Calculated properties

Q: What does r2SCAN give for AgCuIn2Te4 (I-4, tetragonal) (at 1 gigapascals)?
A: The calculated lowest direct band-gap energy E_dir is 0.501 eV.